Ga3AsSb2 (space group I-4m2, #119)
functional: PET-OMat-S (machine-learned potential)
V/N: 27.9 Å³/atom